Calculated properties

| Crystal | Symmetry | Method | Remark | Result |
|---|---|---|---|---|
| Hf2ZrRu3Fe3Si3 | Imm2 | PBEsol | doubtful: the gap is so narrow that the bands may be inverted | reciprocal of the direction-averaged inverse hole effective mass 0.189 m_0 |
| monoclinic Bi2In3Y3O14 | C2 | AK13 | doubtful | reciprocal of the direction-averaged inverse hole effective mass 2.099 m_0 |
| trigonal Bi2CaBa2 | P-3m1 | HSE06 | - | reciprocal of the direction-averaged inverse hole effective mass 0.186 m_0; E_mix (ref. Ba3Bi2 and Ca3Bi2, both P-3m1) 62.44 meV atom⁻¹ |
| monoclinic Cu6Tl2SeS3 | Cm | PBEsol | doubtful: the gap is so narrow that the bands may be inverted | reciprocal of the direction-averaged inverse hole effective mass 0.453 m_0 |
| tetragonal Zn3BeS4 | P-4m2 | WC | - | reciprocal of the direction-averaged inverse hole effective mass 0.410 m_0 |
| rhombohedral ZnBe3S2Se2 | R3m | mBJ | - | reciprocal of the direction-averaged inverse hole effective mass 0.525 m_0 |
| triclinic AlInHg2F4 | P1 | PBEsol | - | reciprocal of the direction-averaged inverse hole effective mass 0.147 m_0; GH 2.57 GPa; E_Hill 6.98 GPa; Poisson's ratio (Voigt–Reuss–Hill average) 0.355; longitudinal wave speed cL in a polycrystal 1.425 km/s |
| Mg4MnSe2Te3 | Imm2 | HISS | not the ground state; doubtful | reciprocal of the direction-averaged inverse hole effective mass 0.546 m_0 |
| trigonal Mg6Se5O | P31m | r²SCAN-L | doubtful | reciprocal of the direction-averaged inverse hole effective mass 0.695 m_0 |
| rhombohedral Sn2NaCsCl6 | R3 | r2SCAN | - | reciprocal of the direction-averaged inverse hole effective mass 1.128 m_0 |
| cubic strontium gallate | Fd-3m | PBEsol | - | reciprocal of the direction-averaged inverse hole effective mass 2.638 m_0; GH 27.13 GPa; E_Hill 76.65 GPa; elastic stiffness coefficient c11 156.0 GPa; elastic stiffness coefficient c12 141.3 GPa |
| tetragonal K2RbTeF | P4/mmm | HLE17 | - | reciprocal of the direction-averaged inverse hole effective mass 0.991 m_0 |
| SrPdO3 | P63mc | r²SCAN+D3(BJ) | - | reciprocal of the direction-averaged inverse hole effective mass 2.384 m_0; frequency of the highest optical mode at Γ in the computed cell 639.6 cm^-1 |
| tetragonal SrSiAs2 | I-42d | r2SCAN | - | reciprocal of the direction-averaged inverse hole effective mass 0.303 m_0 |
| tetragonal Be4CsAs3 | P4/mmm | MS0 | - | reciprocal of the direction-averaged inverse hole effective mass 0.275 m_0 |
| rhombohedral AlY2ScN4 | R-3m | OFR2 | - | reciprocal of the direction-averaged inverse hole effective mass 0.422 m_0 |